Crystal & Space group & Case & Theory & Remark & Overall reaction energy per atom removed [eV] \\
\hline
bulk ZrF4 & C2/c & etch reaction ZrF4(s) + 2 H2O(g) → ZrF2(OH)2(g) + 2 HF(g) & HSE06-D3(BJ)//r2SCAN+rVV10 & only r2SCAN+rVV10 has a lab check's verdict & 3.30 \\
surface-fluorinated monoclinic ZrO2(-111) (F coverage: 18.0 atoms/nm²) & - & reaction Zr* + 4 F* + 2 H2(g) → Zr vacancy + ZrH2F2(g) + 2 HF(g) at a top Zr atom (originally bonded to 6 F; already out on the surface, 6.4 Å from its lattice site), rebuilt surface geometry, in-plane cell area 1.33 nm² & ωB97M-V//r2SCAN+rVV10 & r2SCAN+rVV10 missed its lab check on which materials etch; the surface has many rebuilt forms, and lower ones may exist; the surface is metastable, as it has a lower form & 6.90 \\
a-GaF3 & - & reaction Ga* + 3 F* + 2 PMe3(g) → Ga vacancy + GaF3(PMe3)2(g) at a top Ga atom (originally bonded to 5 F), in-plane supercell area: 1.39 nm2 & rev-vdW-DF2//r2SCAN+rVV10 & not checked against measurements; one site of one small amorphous model & 0.13 \\
HfF4(-111) & - & reaction Hf* + 4 F* + 3 Si(CH3)3(OCH3)(g) → Hf vacancy + HfF(OCH3)3(g) + 3 SiF(CH3)3(g) at a top Hf atom (originally bonded to 6 F), 1.78 nm² cell & r2SCAN+rVV10 & this method missed its lab check on which materials etch & 2.64 \\
SnF4 (bulk) & I4/mmm & etch reaction SnF4(s) + 3 HI(g) → SnFI3(g) + 3 HF(g) & r2SCAN+rVV10 & - & 0.16 \\
LaCl3 (bulk) & P63/m & etch reaction LaCl3(s) + NH3(g) → LaCl2(NH2)(g) + HCl(g) & r2SCAN+rVV10 & - & 4.88 \\
rutile-structured SnO2(110) after surface fluorination to 9.3 F/nm² & - & reaction Sn* + 4 F* + 3 HBr(g) → Sn vacancy + SnFBr3(g) + 3 HF(g) at a top Sn atom (originally bonded to 5 O and 1 F), in-plane supercell area: 1.29 nm2 & RPBE//r2SCAN+rVV10 & r2SCAN+rVV10 missed its lab check on which materials etch; sensitive to the slab's thickness & 1.06 \\
ScF3(100) at its sixfold site & - & reaction Sc* + 3 F* + 3 SiBr4(g) → Sc vacancy + ScBr3(g) + 3 SiFBr3(g) at a top Sc atom (originally bonded to 6 F), 1.62 nm² cell & rev-vdW-DF2//r2SCAN+rVV10 & r2SCAN+rVV10 missed its lab check on which materials etch; includes a rearrangement of the surface; the vacancy's form may be peculiar to r2SCAN+rVV10 & 3.37 \\
Al2O3 (bulk) & R-3c & etch reaction 1/2 Al2O3(s) + 3 HCl(g) + 2 CH3CN(g) → AlCl3(CH3CN)2(g) + 1.5 H2O(g) & RPBE//r2SCAN+rVV10 & only r2SCAN+rVV10 has a lab check's verdict & -0.60 \\